Calculated properties

With DFT-PBEsol, we obtain for TiNbCo3Al3 (R-3m) an electronic DOS in a window of about ±0.2 eV centered on the Fermi energy of 0.647 states/eV per atom.
Calculations on Th3B2C3 (P2/m) (+1% [001] uniaxial strain) with DFT-r2SCAN yield an electronic DOS in a window of about ±0.2 eV centered on the Fermi energy of 0.310 states/eV per atom, a strain energy of 1.667 meV/atom and a longitudinal stress in uniaxial tension (+) or compression (−) of 3.249 GPa.